Computed values

| crystal | symmetry | case | theory | remark | formation enthalpy [eV] |
|---|---|---|---|---|---|
| RuPt14Pd | P4/mmm | neutral Pt vacancy (site 5 of 5), 32-atom cell, from the pure elements | r²SCAN | - | 0.89 |
| Ga₄Cu₃InO₈ | Pmm2, orthorhombic | neutral antisite In on the Ga sublattice (InGa) (site 1 of 2), 32-atom supercell, elemental reference states | r²SCAN+D3(BJ) | - | 1.50 |
| Zr₅Si₂As | Fmmm, orthorhombic | neutral missing As atom (VAs), 32-atom supercell, elemental reference states | PET-OMat-S (machine-learned potential) | - | 4.74 |
| NbMo2Pt | P42/mmc | neutral Nb vacancy, 32-atom cell, from the pure elements | r²SCAN+SOC | - | 2.14 |
| BiCa₂SbO₆ | R3, rhombohedral | neutral missing O atom (VO) (4-fold site), 40-atom supercell, elemental reference states | MACE-MPA-0 (machine-learned potential) | - | 3.90 |
| AuNaS₂O₈ | P2₁/c, monoclinic | neutral missing Na atom (VNa), 48-atom supercell, elemental reference states | SevenNet-0 (machine-learned potential) | - | 4.95 |
| Na₃B₂₀ | Cmmm, orthorhombic | neutral missing B atom (VB) (site 4 of 6), B-rich limit, 46-atom supercell | HSE06 | doubtful: it includes the strain energy of another functional's geometry | 3.58 |
| RhCoNi4Al6 | Pmm2 | neutral Ni vacancy (site 4 of 4), 24-atom cell, from the pure elements | PBEsol | - | 1.05 |
| GaMg₂ | R32, rhombohedral | neutral B interstitial defect (Bᵢ), Ga-rich limit, 24-atom supercell | r²SCAN | doubtful | 1.13 |
| ordered Zr₀.₄Ti₀.₆N | Immm, orthorhombic | neutral missing Ti atom (VTi) (site 1 of 2), 50-atom supercell, elemental reference states | PET-OMat-S (machine-learned potential) | - | 2.46 |
| CoRhSrO₆ | P312, trigonal | neutral native O interstitial (Oᵢ), 27-atom supercell, elemental reference states | r²SCAN | - | 0.76 |
| GaIn₈Mg₆ | R3̄, rhombohedral | neutral native In interstitial (Inᵢ), 30-atom supercell, elemental reference states | r²SCAN | doubtful: it includes the strain energy of another functional's geometry | 0.36 |